Computed values

formula & space group & case & method & remark & result \\
\hline
monoclinic HfO2 & P21/c & P on O's site, on the O site with 4 Hf neighbours at a mean 2.20 Å, net spin 0 μB at charge +3 and 1 μB at charge +2, in a metastable form at charge +2 & DD-r2SCAN & it has rearranged away from the named sites; one charge is never the lowest (negative U); the carrier changes its orbital on the way; such barriers missed their lab check, and real ones can be far lower & Marcus capture barrier (electron capture at charge +3) 0.05 eV \\
diamond cubic Si & - & Pt$_{Si}$–Na$_{i}$, total magnetization (μB): 1 for q = +2, 0 for q = +1 & DD-r2SCAN & the spin is unsure; the pair isn't bound at some charges; other motions may carry the capture; the carrier changes its orbital on the way; such barriers missed their lab check, and real ones can be far lower & Marcus capture barrier (electron capture at charge +2) 1.86 eV \\